Calculated properties

We ran r2SCAN+rVV10 on a sheet of Bi3SbTe6 and found that its theoretical band gap is 1.14 eV.
When spinel tin nitride is calculated with rev-vdW-DF2, the theoretical band gap is 0.45 eV. Measurements on it find a band gap of 1.55 eV (γ, spinel).
We ran B3LYP on TiAlI6 (space group R3) and found that its theoretical band gap is 0.78 eV.
When monoclinic ordered Ge0.2Si0.8C (space group #8) (constrained to the SnSi4C5 lattice) is calculated with GFN1-xTB (tight binding), the theoretical band gap is 2.00 eV.